Computed values

compound, system, theory, remark, quadrupole interaction constant C_Q of the ⁷¹Ga nucleus [MHz]
amorphous InGaZnO4 of low density (5.53 g/cm³), "Ga atom (bonded to 4 O at 1.79 to 1.85 Å), defect-free, quenched sample 1", LAK on r2SCAN geometries, such values missed their lab check; a learned potential made the glass, -10.6